First-principles data

Cu diffusion along the (11$\bar{2}$3)[1$\bar{1}$00] symmetric tilt grain boundary in hcp Ru was studied in DFT (PBEsol) (remark: the same calculation in r2SCAN missed its lab check), where its energy barrier for migration along [1$\bar{1}$00] of the pair formed by Cu on a Ru site and a Ru vacancy equals 1.27 eV, its energy barrier for migration along [11$\bar{2}$$\bar{2}$] of the pair formed by Cu on a Ru site and a Ru vacancy equals 1.33 eV, its copper interstitial or interstitialcy migration barrier in the [1$\bar{1}$00] direction equals 0.53 eV and its copper interstitial or interstitialcy migration barrier in the [11$\bar{2}$$\bar{2}$] direction equals 1.34 eV.